formula & symmetry & case & theory & remark & result \\
\hline
ordered Hf$_{0.5}$Zr$_{0.5}$O$_{2}$ & P2$_{1}$, no. 4 & point defect $\mathrm{Br_{O}}$, chemically ordered alloy, host site 2a with 2 Zr/1 Hf/1 O coordination, d$_{avg}$ = 2.21 Å & HSE06 hybrid DFT & the carriers may be the host's own; the host's gap may be too narrow; this method missed its lab check & transition level above valence band (+1/0) 5.00 eV; transition level below conduction band (+1/0) 0.74 eV \\
cubic gallium(III) phosphide & - & point defect $\mathrm{Hf_{Ga}}$, overall spin moment 0 μB when the defect charge is +1, 1 μB when it is 0 & HSE06 hybrid DFT & - & transition level above valence band (+1/0) 1.55 eV; transition level below conduction band (+1/0) 0.71 eV \\
bare zinc-blende ZnS(110) & - & etch step HCl(g) → Cl (on 1 Zn) + H (on 1 S), with the surface's Zn-S parted (HCl splitting its H-Cl bond, starting over Zn and S), 1.22 nm² cell & r2SCAN+rVV10 & charges from the smooth valence density & total Bader charge of the atoms that came from the gas (at the transition state) -0.24 e; total Bader charge of the atoms that came from the gas (with the products adsorbed) -0.59 e \\
a single Al adatom at an A step (with a square microfacet) of Rh(111) & - & - & transition-state theory on RPBE with PBEsol's prefactor & the same calculation in r2SCAN+rVV10 missed its lab check on barriers & rate per path of hopping on the terrace (25 °C) 3.3e+09 s⁻¹; rate per path of hopping on the terrace (100 °C) 1.4e+10 s⁻¹; rate per path of hopping on the terrace (250 °C) 6.9e+10 s⁻¹; rate per path of hopping on the terrace (400 °C) 1.7e+11 s⁻¹ \\
F on N's site with added H near the interface of Al2O3 on GaN(0001) & - & interface 1 (Al$_{2}$O$_{3}$ on Ga-polar GaN(0001)), 4.7 Å into the GaN & HISS & one site in one model; not checked against measurements & passivation reaction energy (negative if exothermic) exchanging atoms with H2 molecules (Fermi level at mid-gap of GaN) 0.69 eV \\
tetragonal (P42/nmc) ZrO2 with Al on 3.12% of the cation sites and Cl on 1.56% of the anion sites & - & stress-free, one quasi-random Zr31AlO63Cl cell & r2SCAN+rVV10 & - & effective coordination number of Cl 3.4; mean bond length of Cl 2.494 Å \\
TaCl$_{5}$ on an a-HfO$_{2}$ slab with a surface density of 6.7 F per nm² & - & 0.84 intact molecules per nm² & r2SCAN+rVV10 & one small patch, and a learned potential made the glass; the surface is metastable, as it has a lower form & shortest bond from adsorbate Cl to surface Hf 2.74 Å; shortest bond from adsorbate Ta to surface F 2.04 Å; largest change in Ta-Cl bond length on adsorption 0.185 Å \\
the reaction CH2NH2* → CHNH2* + H* on Al-terminated Ni2Al3(10-11) & - & - & harmonic transition-state theory on rev-vdW-DF2 & this method missed its lab check on barriers & log10 of the forward rate constant in s⁻¹ (200 °C) -1.6; log10 of the forward rate constant in s⁻¹ (300 °C) 1.1; log10 of the forward rate constant in s⁻¹ (400 °C) 3.1; log10 of the backward rate constant in s⁻¹ (300 °C, per site at unit coverages) 3.4 \\
monoclinic HfO2(001) on amorphous SiO2 & - & O atom (bonded to 2 Si at 1.61 to 1.67 Å with an angle of 131°; 3.4 Å from the defect's centre; 2.7 Å into the amorphous SiO2 from the interface) at an O vacancy with added 2 F (charge 0; 0.1 Å into the amorphous SiO2 from the interface) in a stack & r2SCAN ΔSCF on HSE06 geometries & atoms' shifts narrowly missed their lab check; one small model of the interface; atoms move off their sites; includes this model's interface dipole & core-level O 1s binding-energy shift (relative to the mean line inside the monoclinic HfO2 without the defect) 2.08 eV \\
polar orthorhombic (Pca21) ZrO2 with Ba on 6.25% of the cation sites and Nb on 12.5% of the cation sites & - & stress-free, one quasi-random Zr26Nb4Ba2O64 cell & HSE06 hybrid DFT & not checked against measurements & mean optical permittivity 4.79 \\
amorphous In-Zn-O with In:Zn = 5:1 & - & O atom (neighbours In at 2.08 Å (which has 6 O), In at 2.22 Å (6 O), Zn at 2.25 Å (5 O), In at 2.27 Å (6 O)), quenched structure 2, no defects, broadening of 1 eV, energy axis shifted so the ZnO peak matches experiment & LAK with a full core hole on r2SCAN geometries & not checked against measurements; a learned potential made the glass & peak cross-section of the O K-edge absorption (1st of 5 peaks) 0.87 Mb; peak cross-section of the O K-edge absorption (2nd of 5 peaks) 0.56 Mb; peak cross-section of the O K-edge absorption (3rd of 5 peaks) 0.68 Mb; peak cross-section of the O K-edge absorption (4th of 5 peaks) 0.82 Mb; peak cross-section of the O K-edge absorption (5th of 5 peaks) 0.36 Mb \\
gas-phase reaction ScBr$_{3}$ + H$_{2}$O$_{2}$ → Sc(OOH)Br$_{2}$ + HBr & - & - & PBE0-D3(BJ)//ωB97X-D3(BJ) & the same calculation in ωB97M-V missed its lab check on transition metals' reaction enthalpies & reaction enthalpy at 298 K -11.6 kJ/mol \\
reaction CCHCHCHC* → CHCHCHC* + C* on Ru/Si-terminated CsCl-type RuSi(110) precovered with 14.4 Si per nm² & - & slab area 0.97 × 10⁻¹⁴ cm² per cell & rev-vdW-DF2 & this method missed its lab check on clean surfaces' barriers; the barrier may be too high, as the path starts above the reactants' lowest state; the surface itself rearranges; the layer rearranges into a higher form than its reference, and a lower one may exist & energy of the transition state less that on the clean surface, both relative to the gas -0.86 eV \\
aqueous acid–base equilibrium [Pd(C$_{2}$O$_{4}$)(H$_{2}$O)$_{2}$] ⇌ H⁺ + [Pd(C$_{2}$O$_{4}$)(OH)(H$_{2}$O)]⁻ & - & ligand, in any protonation state: oxalate & r2SCAN-D4/SMD//B3LYP-D4 with no outer waters and a literature proton hydration energy & the same calculation in ωB97M-V/SMD missed its lab check; the method's mean absolute error on like measurements is 4.0 log units & pKa at 25 °C 5.1 \\
diffusion of subsurface S toward the Sc-terminated ScSi(010) surface & - & axes c < a < b, 1.7 S atoms/nm², from its most stable site 2.15 to 4.3 Å deep to that up to 2.15 Å deep & RPBE on rescaled rev-vdW-DF2 geometries & not checked against measurements; metastable, as a structure with a displaced host atom lies over 1 eV lower; a whole plane shifted sideways, so it may depend on the slab's size; a lower route may have been missed; the saddle leads to a state with a displaced host atom; not the effective barrier, as the route passes a lower minimum that would trap the atom & energy of the saddle point relative to the starting site (without zero-point energy) 1.21 eV \\
wurtzite AlN & P63mc & Tc on Al's site, net spin 5 μB at charge -1 and 4 μB at charge -2 & HISS & such barriers missed their lab check, and real ones can be far lower & classical capture barrier from the configuration-coordinate curves (electron capture at charge -1) 0.01 eV; Marcus capture barrier (electron capture at charge -1) 0.00 eV \\
Nb (niobium metal) & Im$\bar{3}$m, no. 229 & $\mathrm{Ag_{i}}$ diffusion & r2SCAN meta-GGA & not checked against measurements; activation energies built on it missed their lab check & migration barrier (in all three dimensions) 0.19 eV \\
hydroxylated anatase TiO2(001), with 4.7 terminal OH per nm² & - & surface O atom (bonded to H, and to C of the adsorbate; accepting an H bond from O, donating an H bond to O; 1.3 Å above the adsorbate-free surface's top heavy atom) beside reacted MeCHO (turned into C2H5O2 (with OH from the slab, on Ti)), coverage 0.78 per nm² & HSE06 ΔSCF on r2SCAN+rVV10 geometries & the real surface's full reconstruction is left out; other products may be lower & core-level O 1s binding energy (from the vacuum level of the adsorbate-free surface, calibrated to one measured line) 538.03 eV; core-level O 1s binding-energy shift (relative to the substrate's own line) 2.27 eV \\
amorphous phase of In-Ga-Zn-O with 1:3:6 cation stoichiometry & - & Ga atom (neighbours O at 1.83, 1.85, 1.90 and 1.91 Å; nearest metal Zn at 2.93 Å), quenched structure 5, no defects & r2SCAN ΔSCF & not checked against measurements; a learned potential made the glass & core-level Ga 2p binding-energy shift (relative to its element's mean in the defect-free film) 0.08 eV \\
zincblende indium(III) phosphide & - & $\mathrm{V_{In}}$–$\mathrm{N_{P}}$ pair, q = -3, C3v & PBEsol at r2SCAN's lattice & - & mean distance from N to 3 In neighbours (for the defect's N, 64-site cell, one k-point) 2.116 Å \\
fluorinated (111) surface of cubic bixbyite In$_{2}$O$_{3}$, 3.4 F atoms/nm² & - & ligand transfer F* + Al(CH3)3 → CH3* + AlF(CH3)2, which hands CH3 to a top In atom (originally bonded to 3 O and 3 F; already with 2 CH3 in place of as many F; already 2.7 Å from its original site), periodic surface cell, 1.78 nm² in area & r2SCAN+rVV10 & not checked against measurements; the reagent may bind far more strongly at the surface's O & adsorption energy before reaction (negative if bound) -1.94 eV \\
perovskite SrTiO3 with 1 Ca for Sr and 1 Zr for Ti in 8 formula units & - & one quasi-random cell, stress-free, space group P1, pseudocubic axes a ≤ b ≤ c, single domain at 0 K and fixed strain & DFT (PBEsol) & the same calculation in r2SCAN+rVV10 missed its lab check; the perovskite cell's tilts and polarity may come from its cation order; seems to include a switch that may be irreversible; the cell is polar, so this may be a frozen ferroelectric's response; omits the quantum motion that keeps real SrTiO3 non-polar & permittivity between fields of ±1 MV/cm (along b) 206; polarization induced by 1 MV/cm (along b, in the stiffer sense) 7.86 μC/cm²; energy density stored at 1 MV/cm (along b, in the stiffer sense) 3.54 J/cm³; polarization induced by 1 MV/cm (along b, in the softer sense) 28.45 μC/cm²; energy density stored at 1 MV/cm (along b, in the softer sense) 7.81 J/cm³ \\
amorphous InGaZnO$_{4}$ with a low mass density of 5.53 g cm⁻³ & - & Ga atom (bonded to 5 O; to 4 O without the defect; 3.55 Å from the defect) at an O vacancy holding one H (charge -1; as H on metal; the missing O was bonded to 3 In and 1 Zn; nearest metals Zn at 2.1 Å, In at 2.3 Å, In at 2.5 Å, In at 2.5 Å and In at 2.8 Å) & r2SCAN meta-GGA & such values missed their lab check; a learned potential made the glass; it may ionize in a larger cell; metals trap two of the electrons, and in HSE06 such forms are almost never as stable as charge +1 & quadrupole coupling C_Q of ⁷¹Ga -5.4 MHz; field-gradient asymmetry η 0.65 \\
4H-silicon carbide & P6$_{3}$mc, no. 186 & $\mathrm{Sc_{Si}}$–$\mathrm{F_{C}}$ pair, lowest-energy configuration for each charge state & HSE06 hybrid DFT & a charge isn't stable at this strain; not checked against measurements & transition level above the valence band top at -2% biaxial strain in the (001) plane (+2/+1) 1.323 eV \\
SiI$_{2}$CH$_{3}$* dissociation into SiICH$_{3}$* and I* on the Si-terminated C49-TiSi$_{2}$(021) surface (a < c < b) & - & - & rev-vdW-DF2 & the surface itself rearranges & Si-I distance in the transition state (breaking bond) 3.22 Å; magnitude of the transition state's imaginary frequency (rigid slab) 109 cm-1; net Bader charge on the adsorbate in the transition state -0.57 e; zero-point correction to the forward barrier -0.02 eV \\
transition state of the gas-phase ligand exchange Sn(N(CH3)2)4 + Al(CH3)3 → Sn(N(CH3)2)3(CH3) + Al(N(CH3)2)(CH3)2 & - & reaction path with spin multiplicity 1 & ωB97X-D3(BJ) & - & magnitude of the imaginary frequency 38 cm-1; total Hirshfeld charge on the first reactant's atoms -0.10 e \\
single Co adatom at a densely packed step edge of Ag(100) & - & - & transition-state theory on PBEsol with r2SCAN+rVV10's prefactor & the same calculation in r2SCAN+rVV10 missed its lab check on barriers; the prefactor is assumed, and may be tenfold off & rate per path of descending the step by exchange (25 °C) 1.4e+07 s⁻¹; rate per path of descending the step by exchange (100 °C) 1.7e+08 s⁻¹; rate per path of descending the step by exchange (250 °C) 2.9e+09 s⁻¹; rate per path of descending the step by exchange (400 °C) 1.4e+10 s⁻¹ \\
amorphous In-Ga-Zn oxide (In:Ga:Zn = 5:1:6) & - & interstitial H (charge -1) & r2SCAN meta-GGA & not checked against measurements; a learned potential made the glass; with the core hole its sign may differ; some sites include a lasting rearrangement of the glass; most sites probably have a lower form & scatter (1σ) of the initial-state O 1s binding-energy shift (among 28 sites, each averaged over the O within 4 Å of the defect, relative to the same atoms without it) 0.12 eV \\
pristine Ru(0001) & - & band of the antisymmetric Ru-C stretch of CH2 bonded to three Ru (the lower in wavenumber of 2 such; one mode per cell) at the reacting site after the step Me* → CH2* + H* (earlier: Me is adsorbed alone), computational cell 1.0 nm² in area & DFT (PBEsol) & the product may have lower forms & mean length of the stretching bonds 2.111 Å \\
gaseous SePh2 & - & name: diphenylselenium & ωB97M-V//ωB97X-D3(BJ) & - & Se 4p share of the orbital emptied by vertical ionization 64 %; C 2p share of the orbital emptied by vertical ionization 34 %; root-mean-square radius of the orbital emptied by vertical ionization 2.3 Å \\
the gas-phase dissociative ionization e⁻ + LaCl2(NHtBu) → LaCl2 + NHtBu⁺ (rearranged) + 2 e⁻ & - & - & ωB97M-V//ωB97X-D3(BJ) & not checked against measurements & thermochemical threshold energy at 0 K 9.00 eV \\
amorphous In-Ga-Zn oxide (In:Ga:Zn = 1:4:1) & - & Ga atom (bonded to 5 O; to 4 O without the defect; 2.41 Å from the defect) at interstitial H (charge -1; as a hydroxyl; nearest metals Ga at 2.4 Å, Ga at 2.4 Å, Ga at 2.5 Å, In at 2.6 Å and Ga at 2.8 Å) & LAK on r2SCAN geometries & such values missed their lab check; a learned potential made the glass; metals trap two of the electrons, and in HSE06 such forms are almost never as stable as charge +1; includes a lasting rearrangement of the glass & quadrupole coupling C_Q of ⁷¹Ga 17.3 MHz \\